DFT results

| crystal | symmetry | theory | remark | ΔHf [eV per atom] |
|---|---|---|---|---|
| tetragonal Cr₂NiPt₅ | I4/mmm, tetragonal | HSE | doubtful: it includes the strain energy of another functional's geometry | -0.39 |
| trigonal MoSn₄S₈Se₂ | P3m1, trigonal | OFR2 | doubtful: it includes the strain energy of another functional's geometry | -0.47 |
| rhombohedral V₃CoGaTe₈ | R3m, rhombohedral | r²SCAN | doubtful: it includes the strain energy of another functional's geometry | -0.39 |
| CoNi2Cu5 | C2/m | SCAN | doubtful: it includes the strain energy of another functional's geometry | 0.06 |
| tetragonal RbLiCdSe₂ | I4̄m2, tetragonal | RPA@r2SCAN | doubtful: it includes the strain energy of another functional's geometry | -1.22 |
| cubic Ni₂CoSn | F4̄3m, cubic | HSE | doubtful: it includes the strain energy of another functional's geometry | -0.15 |
| trigonal Co₃CuIn₂ | P3m1, trigonal | HSE | doubtful: it includes the strain energy of another functional's geometry | 0.23 |
| trigonal Li₃LaAs₂ | P3̄m1, trigonal | RPA@r2SCAN | - | -1.12 |
| Sr4CuO5 | I4/m | GGA-PBEsol | - | -2.23 |
| Rh3Ni4 | C2/m | LAK | doubtful: it includes the strain energy of another functional's geometry | 0.14 |
| monoclinic Y₃Co₂Si₃ | C2/m, monoclinic | GGA-PBEsol | - | -0.66 |
| La2In2Ge | Cmcm | MACE-MPA-0 (machine-learned potential) | - | -0.61 |
| tetragonal MgCdZn₂O₄ | I4̄m2, tetragonal | GGA-PBEsol | - | -1.58 |
| triclinic Bi₂SO₅ | P1, triclinic | rMS-RPBEl | doubtful: it includes the strain energy of another functional's geometry | -1.01 |
| tetragonal SrLi₂SiTe₄ | P4̄2₁m, tetragonal | PET-OMAD-S (machine-learned potential) | - | -0.58 |
| rhombohedral Pt₃AuBi₈ | R3̄, rhombohedral | BEEF-vdW | doubtful: it includes the strain energy of another functional's geometry | -0.12 |
| trigonal Hf₃TiS₄Se₄ | P3̄m1, trigonal | HSE06+D3(BJ) | doubtful: it includes the strain energy of another functional's geometry | -1.62 |
| monoclinic BaV₃O₈ | P2₁/m, monoclinic | r²SCAN | doubtful: it includes the strain energy of another functional's geometry | -2.83 |
| triclinic Sn₂BiSbTe₅ | P1, triclinic | LDA | doubtful: it includes the strain energy of another functional's geometry | -0.14 |
| K5AuCl4 | C2/m | WC | doubtful: it includes the strain energy of another functional's geometry | -1.70 |
| tetragonal VSiSe | P4/nmm, tetragonal | RPA@r2SCAN | - | -0.48 |
| orthorhombic Mg₃Au₂Zn | Cmmm, orthorhombic | WC | doubtful: it includes the strain energy of another functional's geometry | -0.45 |
| orthorhombic TiNb₃C₄ | Pmm2, orthorhombic | PET-OMat-S (machine-learned potential) | - | -0.27 |
| tetragonal DyRu₂Pb₂ | I4/mmm, tetragonal | PET-OMat-S (machine-learned potential) | - | 0.25 |
| rhombohedral Al₂B₃N₃Sb₂ | R3m, rhombohedral | LDA | doubtful: it includes the strain energy of another functional's geometry | -0.28 |
| WTiIr2O8 | Cmm2 | r²SCAN | - | -1.88 |
| tetragonal GaAl₄P₂As₃ | I4̄m2, tetragonal | SG4 | - | -0.38 |
| HfTi2S6 | C2/m | GGA-PBEsol | doubtful: it includes the strain energy of another functional's geometry | -1.43 |
| monoclinic Sr₂AgTl | P2₁/m, monoclinic | GGA-PBEsol | - | -0.32 |
| trigonal BaVAsO₆ | P3̄1c, trigonal | r²SCAN | - | -2.36 |
| TaCo | P4/nmm | BLYP | doubtful | -0.12 |
| monoclinic ZrPt₂S₄Te₂ | C2/m, monoclinic | r2SCAN+D3(BJ) | - | -0.68 |